Simulation summary

Compound, Space group, Theory, Remark, E_form [eV per atom]
Ba4ZnCd3O4S4, "Cm, #8", BLYP, doubtful: it includes the strain energy of another functional's geometry, -1.9